Computed values

Formula, Theory, Remark, Result
Pm-3m CsCl(110) on F-43m BeSe(110), r2SCAN+rVV10, -, W_sep 0.188 J/m^2; shortest distance across the interface 3.66 Å; interfacial dipole -0.248 eV
P63/mmc TaS2(0001) on P4/nbm BaAl2Te4(100), r2SCAN+rVV10, this method failed a lab check: work of separation, W_sep 0.213 J/m^2
Cmcm MgTi2O5 (001) with a P-4m2 AlInAs2 (100) [zincblende (110)] overlayer, r2SCAN+rVV10, -, W_sep 1.03 J/m^2; shortest distance across the interface 1.78 Å; interfacial dipole 1.25 eV
Pm-3m VIr3 (110) with a Pm-3m MgAu (110) overlayer, r2SCAN+rVV10, -, W_sep 3.56 J/m^2; shortest distance across the interface 2.65 Å; V_CPD -0.597 eV
R-3m LiRhO2 (10-14) with a P-4m2 InGaSb2 (100) [zincblende (110)] overlayer, r2SCAN+rVV10, -, W_sep 0.958 J/m^2; shortest distance across the interface 1.89 Å; interfacial dipole 0.102 eV
"Fd-3m Si (110) with a P6_3/mmc YSF (0001) overlayer, lattice match 2", r2SCAN+rVV10, -, W_sep 0.762 J/m^2; shortest distance across the interface 1.63 Å; interfacial dipole -0.248 eV
P6_3mc CuI (10-10) with a Ccce AuSn4 (110) overlayer, r2SCAN+rVV10, this method failed a lab check: work of separation, W_sep 0.493 J/m^2
P4/mmm Ba2Nb5O9 (001) with a Fm-3m VN (100) overlayer, r2SCAN+rVV10, -, W_sep 2.27 J/m^2; shortest distance across the interface 2.14 Å; V_CPD 0.626 eV
I4/mcm Mo5Si3 (101) with a P2_1/c MoO2 (10-1) overlayer, r2SCAN+rVV10, -, W_sep 2.85 J/m^2; shortest distance across the interface 1.78 Å; V_CPD 1.94 eV
F-43m CdSe (100) with an I4/mcm KN3 (001) overlayer, r2SCAN+rVV10, -, W_sep 0.815 J/m^2; shortest distance across the interface 2.35 Å; interfacial dipole -0.694 eV
P-3m1 Mg3Nb6O11 (0001) with an I-42d MgGeP2 (100) overlayer, r2SCAN+rVV10, -, W_sep 1.19 J/m^2; shortest distance across the interface 2.49 Å; interfacial dipole 1.75 eV
Fm-3m BaTe(100) on P2/c ScNbO4(010), r2SCAN+rVV10, -, W_sep 1.03 J/m^2; shortest distance across the interface 2.81 Å; interfacial dipole -0.354 eV
R-3m Ge4As2Te7(0001) on P63/mmc MoSe2(0001), r2SCAN+rVV10, -, W_sep 0.281 J/m^2; shortest distance across the interface 3.62 Å; interfacial dipole -0.0548 eV
Ni (001)/Mg-terminated KMgF3 (001) interface, r2SCAN+rVV10, this method failed a lab check: a work of adhesion's change between two substrates, W_sep 0.620 J/m^2; adhesion work (no more than twice the surface energy of the metal) 0.623 J/m^2; equilibrium wetting angle θeq 142 degrees
"Pnma YScO3 (100) with a Fd-3m Si (100) overlayer, lattice match 3", r2SCAN+rVV10, -, W_sep 1.61 J/m^2; shortest distance across the interface 1.71 Å; interfacial dipole 1.91 eV
"P-31m SrSb2O6 (11-20) with a Fd-3m Si (110) overlayer, lattice match 2", r2SCAN+rVV10, -, W_sep 2.75 J/m^2; shortest distance across the interface 1.67 Å; interfacial dipole 0.503 eV
P6/mmm MgB2 (10-10) with a Pm-3n V3Sn (111) overlayer, r2SCAN+rVV10, -, W_sep 5.91 J/m^2; shortest distance across the interface 2.19 Å; V_CPD -1.13 eV
Fm-3m Co (100) with a C2/m NbAs2 (20-1) overlayer, r2SCAN+rVV10, -, W_sep 2.88 J/m^2; shortest distance across the interface 2.28 Å; V_CPD 0.532 eV
Pd (111)/LaScO3 (100) interface, r2SCAN+rVV10, this method failed a lab check: a work of adhesion's change between two substrates, W_sep 1.45 J/m^2; adhesion work (no more than twice the surface energy of the metal) 1.45 J/m^2; equilibrium wetting angle θeq 103 degrees
P6_3/mmc BN (0001) with a P6_3/mmc Al5C3N (0001) overlayer, r2SCAN+rVV10, -, W_sep 0.373 J/m^2; shortest distance across the interface 3.41 Å; interfacial dipole 0.355 eV
F-43m InP (110) with a Pnma YAlO3 (100) overlayer, r2SCAN+rVV10, -, W_sep 0.617 J/m^2; shortest distance across the interface 2.21 Å; interfacial dipole -0.648 eV
P4_2/mnm SnO2 (100) with an Imma NiFe2O4 (100) [spinel (110)] overlayer, r2SCAN+rVV10, -, W_sep 1.86 J/m^2; shortest distance across the interface 1.88 Å; interfacial dipole -0.444 eV
F-43m GaSb (110) with a P6_3/mmc Mg (10-10) overlayer, r2SCAN+rVV10, this method failed a lab check: work of separation, W_sep 0.997 J/m^2
Pbcn Rh2O3 (100) with an I-4 ZnGa2Se4 (100) overlayer, r2SCAN+rVV10, -, W_sep 0.792 J/m^2; shortest distance across the interface 2.36 Å; interfacial dipole 1.30 eV